DFT (r2SCAN) predicts that Sr2RhAuAl4 (Amm2) has a Rh 4d electron count per atom (filled states) of 8.6, a rhodium 4d band centre (filled states only, Fermi level at zero) of -2.70 eV, an Au 5d electron count per atom (filled states) of 9.6, a gold 5d band centre (filled states only, Fermi level at zero) of -5.78 eV, an Al 3p electron count per atom (filled states) of 2.5 and an aluminum 3p band centre (filled states only, Fermi level at zero) of -2.72 eV.
DFT (r2SCAN) predicts that Y2Zn5Ga3 (P-4m2) has an Y 4d electron count per atom (filled states) of 2.5, an yttrium 4d band centre (filled states only, Fermi level at zero) of -2.15 eV, a Zn 3d electron count per atom (filled states) of 9.9, a zinc 3d band centre (filled states only, Fermi level at zero) of -7.54 eV, a Ga 4s electron count per atom (filled states) of 1.1 and a gallium 4s band centre (filled states only, Fermi level at zero) of -7.11 eV.
DFT (r2SCAN) gives CoSbSe (P213) a Se 4p electron count per atom (filled states) of 4.5 and a DOS-weighted average of E − E_VBM over occupied Se 4p states of -3.74 eV.
r²SCAN+rVV10 predicts that C28H26N4NiS4 (P-1) has a N 2p electron count per atom (filled states) of 3.2, a DOS-weighted average of E − E_VBM over occupied N 2p states of -5.24 eV, a H 1s electron count per atom (filled states) of 0.7, a DOS-weighted average of E − E_VBM over occupied H 1s states of -6.62 eV, a Ni 3d electron count per atom (filled states) of 8.8 and a DOS-weighted average of E − E_VBM over occupied Ni 3d states of -1.08 eV.
DFT (r2SCAN) predicts that SrPt2Zn2 (I4/mmm) has a Pt 5d electron count per atom (filled states) of 9.4, a platinum 5d band centre (filled states only, Fermi level at zero) of -3.06 eV, a Zn 3d electron count per atom (filled states) of 10 and a zinc 3d band centre (filled states only, Fermi level at zero) of -7.25 eV.
DFT (r2SCAN) gives Sc3RuRh2Si3 (Amm2) a Sc 3d electron count per atom (filled states) of 1.9, a scandium 3d band centre (filled states only, Fermi level at zero) of -2.24 eV, a Ru 4d electron count per atom (filled states) of 7.5, a ruthenium 4d band centre (filled states only, Fermi level at zero) of -2.48 eV, a Rh 4d electron count per atom (filled states) of 8.3 and a rhodium 4d band centre (filled states only, Fermi level at zero) of -2.98 eV.
DFT (r2SCAN) gives Y3Ni4B4N3 (I4/mmm) an Y 4d electron count per atom (filled states) of 1.7, an yttrium 4d band centre (filled states only, Fermi level at zero) of -3.90 eV, a Ni 3d electron count per atom (filled states) of 8.7, a nickel 3d band centre (filled states only, Fermi level at zero) of -2.56 eV, a B 2p electron count per atom (filled states) of 2.3 and a boron 2p band centre (filled states only, Fermi level at zero) of -4.81 eV.
DFT (r2SCAN) gives EuRuB4 (Pbam) a B 2p electron count per atom (filled states) of 2.4 and a boron 2p band centre (filled states only, Fermi level at zero) of -4.13 eV.
r²SCAN+U predicts that Na2NiMnO4 (P2/m) has a Ni 3d electron count per atom (filled states) of 8.2, a DOS-weighted average of E − E_VBM over occupied Ni 3d states of -2.95 eV, a Mn 3d electron count per atom (filled states) of 4.8, a DOS-weighted average of E − E_VBM over occupied Mn 3d states of -4.90 eV, an O 2p electron count per atom (filled states) of 5.1 and a DOS-weighted average of E − E_VBM over occupied O 2p states of -3.59 eV.
r²SCAN+rVV10 gives InGaF4 (C2/c) an In 5s electron count per atom (filled states) of 1.8, a DOS-weighted average of E − E_VBM over occupied In 5s states of -1.27 eV, an In 5p electron count per atom (filled states) of 0.5, a DOS-weighted average of E − E_VBM over occupied In 5p states of -3.37 eV, a Ga 4s electron count per atom (filled states) of 0.4 and a DOS-weighted average of E − E_VBM over occupied Ga 4s states of -8.28 eV.
DFT (r2SCAN) predicts that Pd6Cu5Sb (Cmmm) has a Pd 4d electron count per atom (filled states) of 9.4, a palladium 4d band centre (filled states only, Fermi level at zero) of -3.04 eV, a Cu 3d electron count per atom (filled states) of 9.8, a copper 3d band centre (filled states only, Fermi level at zero) of -2.26 eV, a Sb 5s electron count per atom (filled states) of 1.5 and an antimony 5s band centre (filled states only, Fermi level at zero) of -10.52 eV.
r²SCAN+rVV10 gives Sn3WO6 (C2/c) a Sn 5s electron count per atom (filled states) of 1.6, a DOS-weighted average of E − E_VBM over occupied Sn 5s states of -4.11 eV, a Sn 5p electron count per atom (filled states) of 1.1, a DOS-weighted average of E − E_VBM over occupied Sn 5p states of -3.17 eV, a W 5d electron count per atom (filled states) of 3.1 and a DOS-weighted average of E − E_VBM over occupied W 5d states of -5.36 eV.